Computed values

| compound | case | method | remark | result |
|---|---|---|---|---|
| short-circuited NbN(111)/Ga0.67Sc0.33N(0001)/NbN(111) capacitor with a wurtzite film and Nb-terminated electrodes | 8-cation-plane alloy slab with ordered zigzag chains of the minor cation, NbN in the NaCl structure epitaxially strained to the slab, atomically abrupt contacts, no domain walls | r2SCAN+rVV10 | not checked against measurements; the electrode is strained by up to 6.2% | film-center-to-bulk ratio of out-of-plane polarization 100 % |
| In-Ga-Zn oxide (amorphous, 1:4:1 metal atomic ratio) | Ga atom (bonded to 6 O; 3.71 Å from the defect) at interstitial H (charge -1; as H on metal; nearest metals Ga at 1.6 Å, Ga at 2.9 Å, Ga at 3.1 Å, In at 3.2 Å and In at 3.2 Å) | r²SCAN | such values missed their lab check; a learned potential made the glass; usually not the lowest form at this charge; includes a lasting rearrangement of the glass | ⁷¹Ga quadrupolar coupling constant C_Q -19.9 MHz; asymmetry parameter of the nuclear quadrupole interaction 0.58 |
| Si(100)-(2×1), with one F on each dimer atom | reacted GaMe3 (split into C2H6Ga (on Si) and CH3 (on Si)), coverage 0.85 per nm² | r2SCAN on r2SCAN+rVV10 geometries | other products may be lower | ΔVL on adsorption with respect to the adsorbate-free substrate -0.77 eV |
| 4H-SiC:Sb (P63mc, 1.56% of Si sites, [Sb] = 7.6×10²⁰ cm⁻³) | neutral dopants periodically arranged on hexagonal sites (4 C neighbors, symmetry 3m), undoped lattice constants from r2SCAN, SOC omitted | HSE06 on r2SCAN geometries | not checked against measurements; another form is close in energy, and other methods may prefer it | penetration of the Fermi level into the conduction band 0.286 eV |